LAK with a full core hole on r2SCAN geometries run on a-In-Ga-O (cation ratio In:Ga = 1:1), O atom (of a hydroxyl; neighbours Ga at 1.83 Å (which has 4 O), In at 2.16 Å (6 O), In at 2.26 Å (7 O); H at 1.110 Å; 1.11 Å from the defect) at interstitial H (charge +1; as a hydroxyl; nearest metals Ga at 2.4 Å, Ga at 2.5 Å, In at 2.6 Å, In at 2.6 Å and In at 2.7 Å) (remark: such values missed their lab check; a learned potential made the glass) finished: O K-edge XAS onset shift vs. the same atom in the defect-free structure = 0.84 eV, O K-edge XAS spectral centroid relative to that of the same atom in the absence of the defect = 1.10 eV
LAK with a full core hole on r2SCAN geometries run on amorphous In-Ga oxide (In:Ga = 1:5), O atom (neighbours Ga at 1.82 Å (which has 4 O), Ga at 1.85 Å (4 O), Ga at 1.91 Å (4 O); 2.44 Å from the defect) at an O vacancy (charge +2; the missing O was bonded to 3 Ga; nearest metals Ga at 2.1 Å, Ga at 2.4 Å, Ga at 3.0 Å, Ga at 3.1 Å and Ga at 3.6 Å) (remark: such values missed their lab check; a learned potential made the glass; includes a lasting rearrangement of the glass) finished: O K-edge XAS onset shift vs. the same atom in the defect-free structure = 0.38 eV, O K-edge XAS spectral centroid relative to that of the same atom in the absence of the defect = -0.19 eV
LAK with a full core hole on r2SCAN geometries run on amorphous In-Ga-Zn oxide (In:Ga:Zn = 5:1:6), O atom (neighbours In at 2.16 Å (which has 5 O), In at 2.16 Å (5 O), In at 2.26 Å (5 O), In at 2.27 Å (6 O); 2.71 Å from the defect) at an O vacancy (charge +2; the missing O was bonded to 3 In; nearest metals In at 2.1 Å, In at 2.3 Å, In at 2.4 Å, In at 3.0 Å and In at 3.2 Å) (remark: such values missed their lab check; a learned potential made the glass) finished: O K-edge XAS onset shift vs. the same atom in the defect-free structure = -0.69 eV, O K-edge XAS spectral centroid relative to that of the same atom in the absence of the defect = 0.17 eV
r2SCAN with half a core hole run on a-In-Ga-O (cation ratio In:Ga = 3:1), O atom (neighbours In at 2.03 Å (which has 4 O), In at 2.11 Å (5 O), In at 2.13 Å (6 O); 3.08 Å from the defect) at an O vacancy (charge +2; the missing O was bonded to 2 In and 1 Ga; nearest metals Ga at 2.0 Å, In at 2.5 Å, In at 3.0 Å, In at 3.2 Å and Ga at 3.4 Å) (remark: such values missed their lab check; a learned potential made the glass; includes a lasting rearrangement of the glass) finished: O K-edge XAS onset shift vs. the same atom in the defect-free structure = -0.78 eV, O K-edge XAS spectral centroid relative to that of the same atom in the absence of the defect = -0.02 eV
r2SCAN with half a core hole run on amorphous mixed oxide of indium, gallium and zinc in the atomic proportions 2:3:1, O atom (of a hydroxyl; neighbours Ga at 1.91 Å (which has 5 O), In at 2.37 Å (6 O); H at 0.974 Å; 0.97 Å from the defect) at interstitial H (charge +1; as a hydroxyl; nearest metals Ga at 2.3 Å, Ga at 2.6 Å, In at 2.6 Å, In at 3.0 Å and Ga at 3.0 Å) (remark: such values missed their lab check; a learned potential made the glass) finished: O K-edge XAS onset shift vs. the same atom in the defect-free structure = 1.73 eV, O K-edge XAS spectral centroid relative to that of the same atom in the absence of the defect = 1.18 eV
r2SCAN with half a core hole run on a-In-Zn-O (cation ratio In:Zn = 2:1), O atom (neighbours In at 2.09 Å (which has 4 O), In at 2.15 Å (6 O), In at 2.16 Å (3 O); 2.3 Å from the defect) at an O vacancy (charge 0; the missing O was bonded to 2 In and 2 Zn; nearest metals In at 1.7 Å, Zn at 2.2 Å, In at 2.4 Å, Zn at 2.6 Å and Zn at 3.3 Å) (remark: such values missed their lab check; a learned potential made the glass) finished: O K-edge XAS onset shift vs. the same atom in the defect-free structure = -0.59 eV, O K-edge XAS spectral centroid relative to that of the same atom in the absence of the defect = -0.32 eV
LAK with a full core hole on r2SCAN geometries run on amorphous Ga-Zn oxide (Ga:Zn = 5:1), O atom (neighbours Ga at 1.82 Å (which has 4 O), Ga at 1.83 Å (4 O), Zn at 2.11 Å (5 O); 2.65 Å from the defect) at an O vacancy (charge +2; the missing O was bonded to 3 Ga; nearest metals Ga at 2.3 Å, Ga at 2.3 Å, Ga at 2.6 Å, Ga at 2.8 Å and Ga at 3.5 Å) (remark: such values missed their lab check; a learned potential made the glass) finished: O K-edge XAS onset shift vs. the same atom in the defect-free structure = -0.70 eV, O K-edge XAS spectral centroid relative to that of the same atom in the absence of the defect = 0.09 eV
r2SCAN with a full core hole run on amorphous In-Ga-Zn oxide (In:Ga:Zn = 2:1:2), O atom (of a hydroxyl; neighbours Zn at 2.03 Å (which has 4 O), In at 2.15 Å (6 O), In at 2.29 Å (6 O); H at 1.011 Å; 1.01 Å from the defect) at interstitial H (charge +1; as a hydroxyl; nearest metals In at 2.6 Å, Zn at 2.7 Å, In at 2.7 Å, Ga at 2.7 Å and In at 3.0 Å) (remark: such values missed their lab check; a learned potential made the glass) finished: O K-edge XAS onset shift vs. the same atom in the defect-free structure = 2.01 eV, O K-edge XAS spectral centroid relative to that of the same atom in the absence of the defect = 1.04 eV